Simulation summary

Formula	Symmetry	Case	Theory	Remark	Density of states within about 0.4 eV of the Fermi level [states/eV per atom]
β-AuTi<sub>3</sub>	Pm-3n	-	vdW-DF2	-	1.295
SnAg<sub>4</sub>Sr<sub>2</sub>Ge<sub>3</sub>	C222	Pb at the Ag position (Pb<sub>Ag</sub>) (site 1 of 3), sublattice concentration 1/12	v2-sregTM	-	0.370
Ti6WAl5	Cmmm	-	DFT-PBEsol	-	0.837
Ba2GaBi5	I4mm	Sb substituting for Bi (12-fold site), 1 in 20	DFT-r2SCAN	doubtful	0.432